- Fm-3m Pd(110) on P213 RuSi(110): r2SCAN+rVV10 with HSE06 band edges (remark: this method failed a lab check: a barrier's change between two metals on one substrate) electron barrier 0.40 eV, hole barrier 0.30 eV